Calculated properties

LDA run on orthorhombic Ta2O5 [Cmmm], (010)-plane biaxial strain: -0.5% finished: cell parameter a = 3.802 Å, b-axis length = 12.99 Å, length of lattice vector c = 3.829 Å, crystal density = 7.759 g/cm3, average distance from each atom to its closest neighbor = 1.923 Å, distance from tantalum to the closest atom in its first coordination shell = 1.895 Å; vs experiment: unstrained Ta2O5 (tantite): density = 8.45 g/cm³ (calculated from X-ray cell)
PBEsol run on WO3 [P4/nmm], -1.5% biaxial strain in the (001) plane (remark: doubtful) finished: hole effective mass mh* harmonically averaged over directions = 1.597 m0